Within r2SCAN, an O atom (bonded to 1 In and 2 Zn; 3.19 Å from the defect) at an O vacancy (charge +2; the missing O was bonded to 2 In and 2 Zn; nearest metals Zn at 2.2 Å, In at 2.4 Å, In at 2.4 Å, Ga at 3.0 Å and Zn at 3.5 Å) in amorphous InGaZnO4 (remark: not checked against measurements; a learned potential made the glass; includes a lasting rearrangement of the glass; without the cell's charged background, about 0.2 eV higher per unit of positive charge; with the core hole its sign may differ) is found to have an initial-state contribution to the O 1s binding energy shift from the average over O atoms in the defect-free film of -0.32 eV and an O 1s binding energy shift in the initial-state approximation, relative to the same atom without the defect of 0.38 eV.